DFT results

La6MnGe2S14 in P3 by r2SCAN meta-GGA -> volume 23.8 Å³/atom